First-principles data

At the RPBE ΔSCF on r2SCAN+rVV10 geometries level, a surface Ir atom (bonded to 9 Ir, and to Cl of the adsorbate; 1.2 Å below the adsorbate-free surface's top heavy atom) beside intact adsorbed GeCl4 on Ir(111), with a quarter layer of O in fcc hollows (2×2) (coverage 0.98 per nm²) (remark: its lab check passed, but had no case like this; at best metastable, as a reacted form is lower) shows a core-level Ir 4f7/2 binding energy (from the Fermi level, calibrated to one measured line) of 60.48 eV and a core-level Ir 4f7/2 binding-energy shift (relative to the substrate's own line) of -0.33 eV.